Simulation summary

w-aluminium nitride, carbon substitutional on nitrogen, chemical potentials referenced to the elemental phases by DFT-HSE06 (remark: not checked against measurements) → E_f(q = -1, EF = E_VBM) 6.76 eV
wurtzite CdSe [P63mc], interstitial Al, in the growth that favours it most, with chemical potentials relative to the elements of -0.44 eV for Al by r2SCAN+rVV10 with HSE06 band edges (remark: a lower state may be missing; not checked against measurements) → E_f(q = +2, EF = E_VBM) -0.21 eV
rhombohedral moly disulfide, antimony substitutional on molybdenum, growth conditions chosen to minimise the dopant's formation energy, chemical potentials of -0.79 eV (Sb) and -2.97 eV (Mo) referenced to the elements by r2SCAN+rVV10 with HSE06 band edges (remark: the defect may not keep this charge in a larger cell; not checked against measurements) → E_f(q = +1, EF = E_VBM) 4.02 eV
rutile tin(IV) oxide, yttrium substitutional on tin, Δμ_Y = 0 eV, Δμ_Sn = 0 eV, relative to the elemental phases by r2SCAN with HSE06 band edges + a polaron self-interaction correction (remark: not checked against measurements) → E_f(q = 0, EF = E_VBM) -2.16 eV
YAG (yttrium aluminium garnet), arsenic interstitial, best-case growth conditions for incorporation, μ_As = 0 eV with the elemental standard state as zero by r2SCAN with HSE06 band edges (remark: a lower state may be missing; not checked against measurements) → E_f(q = +2, EF = E_VBM) 1.22 eV, E_f(q = +1, EF = E_VBM) 4.10 eV, E_f(q = -1, EF = E_VBM) 12.98 eV, E_f(q = -2, EF = E_VBM) 18.52 eV
alpha-trisilicon tetranitride [P31c, trigonal], gallium substitutional on silicon, Wyckoff position 6c, coordinated by 4 N at an average distance of 1.73 Å, most favourable growth conditions, Δμ_Ga = -0.27 eV and Δμ_Si = -1.6 eV relative to the elemental phases by r2SCAN with HSE06 band edges + a polaron self-interaction correction (remark: not checked against measurements) → E_f(q = 0, EF = E_VBM) 2.33 eV
wurtzite CdS [P63mc], As on Cd's site, in the growth that favours it most, with chemical potentials relative to the elements of 0 eV for As and -1.25 eV for Cd by r2SCAN+rVV10 with HSE06 band edges (remark: an unsure finite-size correction; not checked against measurements) → E_f(q = +3, EF = E_VBM) -0.32 eV
2H-tungsten(IV) selenide, silver interstitial, best-case growth conditions for incorporation, μ_Ag = 0 eV with the elemental standard state as zero by r2SCAN+rVV10 with HSE06 band edges (remark: a lower state may be missing; not checked against measurements) → E_f(q = +1, EF = E_VBM) 1.37 eV, E_f(q = 0, EF = E_VBM) 2.80 eV, defect formation energy with EF halfway between the VBM and CBM 2.12 eV